compound & space group & system & method & remark & result \\
\hline
gas-phase ion-pair formation e⁻ + ZnCp2 → ZnCp⁺ + Cp⁻ + e⁻ & - & - & r2SCAN-D4//ωB97X-D3(BJ) & not checked against measurements & thermochemical reaction threshold ΔE(0 K) 8.44 eV \\
non-crystalline InGaZnO4 & - & O atom (neighbours Ga at 1.82 Å (which has 4 O), Ga at 1.84 Å (4 O), Zn at 2.05 Å (6 O); 2.88 Å from the defect) at an O vacancy (charge 0; the missing O was bonded to 2 Ga and 1 Zn; nearest metals Ga at 1.1 Å, Zn at 2.1 Å, Ga at 2.8 Å, Ga at 3.0 Å and Ga at 3.2 Å) & r2SCAN ΔSCF & not checked against measurements; a learned potential made the glass & ΔBE(O 1s) relative to the O mean in the defect-free film 0.12 eV \\
bare Mo(110) & - & reaction SiMe3(NEt2) → SiMe3* + NEt2* (SiMe3(NEt2) = (diethylamino)trimethylsilane), 1.12 nm² cell, gas at 10 Pa & transition-state theory on r2SCAN+rVV10 & this method missed its lab check on sticking probabilities; crowded by its periodic images; with estimated vibrations & log10 of the net rate per site in s⁻¹ at 150 °C, ignoring competing reactions 4.3; log10 of the net rate per site in s⁻¹ at 250 °C, ignoring competing reactions 3.4; log10 of the net rate per site in s⁻¹ at 350 °C, ignoring competing reactions 2.3; log10 of the net rate per site in s⁻¹ at 450 °C, ignoring competing reactions 1.5 \\
V_O + N near the interface of a-HfO2 on a-InGaZn4O7 & - & in the amorphous InGaZn4O7, 6.7 Å away from interface 1 & HSE06 & one site in one model; this method missed its lab check & isotropic hyperfine coupling constant A_iso of the 14N nucleus with the most spin density, charge state +2 32.5 MHz \\
decomposition of adsorbed CCHCHCHCH(C)O to adsorbed CHCHCHC and adsorbed CCHO on the Ru(10-11) surface & - & - & r2SCAN+rVV10//rev-vdW-DF2 & the same calculation in rev-vdW-DF2 missed its lab check & energy barrier for the surface reaction from the adsorbed initial state 0.43 eV \\
amorphous Si3N4 with 4.3 NH2 and 4.3 NH per nm² & - & bis(2,4-dimethylpentadienyl)ruthenium adsorbed on a full inhibitor layer of acetylacetone (enol) (bound by Hacac + NH2* → C5H7O2* + NH3; 3.4 per nm²), less one molecule per cell,, 1.16 nm² cell, gas at 10 Pa & transition-state theory on HSE06-D3(BJ)//r2SCAN+rVV10 & not checked against measurements; one patch of a glass that a learned potential made; the slab has a lower form; with estimated vibrations & lg θ_eq for molecular adsorption at 250 °C, with no reactions considered -8.1 \\
hydroxylated wurtzite ZnO(0001), with 5.6 bridging OH per nm² & - & etch step *Zn + *OH + HBr(g) → *Zn-Br + H2O(g) (HBr turning OH into H2O), cell area 1.08 nm² & rev-vdW-DF2//r2SCAN+rVV10 & not checked against measurements; a better way to the gas may need less; the polar slab has an unscreened field & energy required to desorb the volatile reaction product 1.04 eV \\
S adatom on free-standing monolayer GeS (puckered) & - & - & r2SCAN+rVV10 & such values missed their lab check & (+/0) CTL above the VBM -0.23 eV; (+/0) CTL below the CBM 2.21 eV; CTL (+1/0) w.r.t. vacuum -5.57 eV; (0/-) CTL above the VBM 1.91 eV; (0/-) CTL below the CBM 0.07 eV; CTL (0/-1) w.r.t. vacuum -3.43 eV \\
[Co(C2H4O7P2)(H2O)4]2− in water & - & octahedral, quartet, ligand bound by 2 phosphoryl O, protonated at alcohol O; ligand, in any protonation state: 1-hydroxyethane-1,1-diphosphonate & ωB97M-V/SMD//B3LYP-D4 with no outer waters & - & HOMO level -8.735 eV; lowest unoccupied MO energy (orbital may be spatially diffuse) 0.691 eV; continuum solvation energy -1080.6 kJ/mol; dipole moment in the center-of-mass frame 29.37 D \\
monoclinic HfO2 with 0.8 S-for-O substitutions per nm² on its originally clean (-111) facet & - & reaction O(surface) + H2S(g) → S(surface) + H2O(g), 1.31 nm² supercell & r2SCAN+rVV10 & not checked against measurements & integral reaction energy at this coverage, averaged from zero coverage -0.47 eV \\
an O dangling bond (backed by one Si) near the interface of SiO2 on Si(111) & - & 4.2 Å into the amorphous SiO2 from interface 1, Fermi level at the VBM of Si, against H2 molecules & r2SCAN & one site in one model; the defect moves or rebonds away from this site; not checked against measurements & ΔE_f (q = +1) from the H-terminated site 0.34 eV \\
isolated Mo atom adsorbed at the B-type ledge of Ir(111) (triangular microfacet geometry) & - & - & transition-state theory on RPBE with r2SCAN+rVV10's prefactor & the same calculation in r2SCAN+rVV10 missed its lab check on barriers & terrace site-to-site jump frequency per path at 25 °C 1400 s⁻¹; terrace site-to-site jump frequency per path at 100 °C 110000 s⁻¹; terrace site-to-site jump frequency per path at 250 °C 1.6e+07 s⁻¹; terrace site-to-site jump frequency per path at 400 °C 2.5e+08 s⁻¹ \\
flat, uncovered fcc-Cu(311) surface without adsorbates & - & 1×1 lateral periodicity & LAK + Boltzmann transport & the same calculation in r2SCAN missed its lab check & diffuse scattering fraction 1 - p (0 for specular scattering) 0.492; dρ/d(1/t) per surface in the thick-film limit, averaged over transport directions 5.98 μΩ cm nm; resistivity increase due to surface scattering times film thickness, per surface, for thick films carrying current along [01-1] 4.96 μΩ cm nm; resistivity increase due to surface scattering times film thickness, per surface, for thick films carrying current along [2-3-3] 7.00 μΩ cm nm; non-specularity 1 − p of electron scattering, unrelaxed geometry (0 if specular) 0.515; fully diffuse value of one surface's contribution to (ρ − ρ_0)d in a thick film 12.15 μΩ cm nm \\
SrPb3 & Pm-3m & r2SCAN structure & LAK + Boltzmann transport with a constant relaxation time & the same calculation in r2SCAN missed its lab check on Hall coefficients for a constant mean free path; the lattice has imaginary phonons at 295 K in one or more functionals & ordinary R_H (295 K, B → 0) -11.8 ×10⁻¹⁰ m³/C \\
aqueous conversion of [Co(NH2OH)(H2O)5]²⁺ (octahedral, quartet, ligand bound by 1 O on N, protonated at amine N) to [Co(NH2OH)(H2O)5]²⁺ (octahedral, quartet, ligand bound by 1 amine N, protonated at O on N) & - & ligand, in any protonation state: hydroxylamine & ωB97M-V/SMD//B3LYP-D4 with no outer waters & not checked against measurements & ΔG° at 25 °C -6.5 kJ/mol \\
hafnon (hafnium orthosilicate) & - & B(i) & DD-RSH-CAM & a lower state may be missing; this method missed its lab check & highest stable charge state 3 e; lowest stable net charge -3 e \\
quartz (silicon dioxide) & P3_221 & Al(Si), overall spin moment 2 μB when the defect charge is +1, 1 μB when it is 0 & r2SCAN & one charge would lose its carrier to a band; depends on the cell's size; such energies were too low in their lab check & E_em^vert (e⁻ capture, initial q = +1) 6.39 eV; vertical optical transition energy for hole ionization at q = +1 0.22 eV \\
amorphous In-Ga mixed oxide with a molar In-to-Ga ratio of 1:1 & - & O atom (bonded to 3 In and 1 Ga; 2.54 Å from the defect) at an O vacancy holding one H (charge +1; as H on metal; the missing O was bonded to 1 In and 3 Ga; nearest metals Ga at 1.8 Å, In at 2.0 Å, Ga at 2.5 Å, Ga at 2.7 Å and Ga at 3.0 Å) & LAK on r2SCAN geometries & such values missed their lab check; a learned potential made the glass & ¹⁷O quadrupole coupling C_Q (eQV_zz/h) -2.46 MHz \\
silicon-I & - & Al(Si)–N(Si) pair, charge -1, spin 1/2, about Cs symmetry, nucleus: Al with 1 N at 1.95 Å and 3 Si at 2.45 to 2.50 Å, part of the defect, 3.67 Å from the atom with the most spin & HSE06 & the isotropic part lacks core polarization & isotropic hyperfine parameter a for ²⁷Al -5.27 MHz; ²⁷Al anisotropic hyperfine constant b (A∥ = a + 2b) 0.56 MHz \\
protolytic elimination of HBr from BBr3 + N2H4 to form BBr2NHNH2 in the gas phase & - & - & CCSD(T)//ωB97X-D3(BJ) & - & Δ_rH(298 K) -77.1 kJ/mol \\
regular O atom near the a-HfO2/a-In3GaZn2O8 interface & - & 0.7 Å into the amorphous In3GaZn2O8 from interface 2, total charge +1, reaction: O-H → H on another O, sought towards the channel's middle & HSE06 & one path at one site in one model; the end is hardly a minimum; not checked against measurements & reverse barrier 0.02 eV; reaction energy (negative = exothermic) 0.24 eV \\
H⁺ release from C5H9NO4 forming C5H8NO4⁻ in aqueous medium & - & ligand, in any protonation state: L-glutamate & PBE0-D3(BJ)/SMD//B3LYP-D4 with 12 explicit outer waters & the method's mean absolute error on like measurements is 1.6 log units & dissociation constant (pKa, 25 °C) 2.3 \\
hydroxylated ZrO2 (monoclinic) (-111), 4.5 bridging OH/nm^2 & - & reaction O-H* + (O)2Zr(NMe2)2* → (O)3Zr(NMe2)* + HNMe2 (later ligand exchange; following O-H* + Zr(NMe2)4 → O-Zr(NMe2)3* + HNMe2 and then O-H* + O-Zr(NMe2)3* → (O)2Zr(NMe2)2* + HNMe2; the grafted Zr is bonded to four O of the surface), 1.33 nm² supercell & HSE06-D3(BJ)//r2SCAN+rVV10 & r2SCAN+rVV10 missed its lab check on barriers; may be largely strain & activation barrier relative to an intermediate 0.69 eV; energy barrier of the reverse surface reaction, from adsorbed products 0.54 eV; overall barrier height, largest energy difference between any state and a later, higher one, counting desorption 1.80 eV \\
amorphous Al2O3 with 7.2 OH groups/nm² & - & surface O atom (bonded to 3 Al, and to Hf of the adsorbate; 1.7 Å below the adsorbate-free surface's top heavy atom) beside intact adsorbed HfI4, adsorbate coverage of 0.90 per nm² & PBEsol ΔSCF on r2SCAN+rVV10 geometries & its lab check passed, but had no case like this; one small patch, and a learned potential made the glass; the surface is metastable, as it has a lower form; a bond of the surface opens & O 1s BE (vs. E_vac of the adsorbate-free surface, one-point calibration to experiment) 535.96 eV; O 1s binding energy shift relative to the substrate peak -0.08 eV \\